Simulation summary

potassium titanium sulfide (K4TiS4) (P4_2/nmc, No. 137) / r2SCAN+rVV10 / effective mass of electrons in the (001) plane: 7.6 mₑ / me* along c: 9.0 mₑ